DFT (r2SCAN) predicts that TiSi(111)/Si(001) interface with Al substituted for Si (0.56×10¹⁴ cm⁻²) (remark: an idealized interface; this method failed its lab check) has a shift of the electron barrier (doped less clean) of 0.02 eV.